{"formula": "K2MgS4Sn", "sg": "P-42m", "xc": "SevenNet-l3i5 (machine-learned potential)", "volume [Å³ per atom]": 31.3}